Computed values

compound  space group  system  method  electronic DOS in a window of about ±0.2 eV centered on the Fermi energy [states/eV per atom]
Ir<sub>3</sub>ZnGa<sub>2</sub>  P4/mmm, tetragonal  (110) facet, 4.3 Å film  DFT-r2SCAN  0.930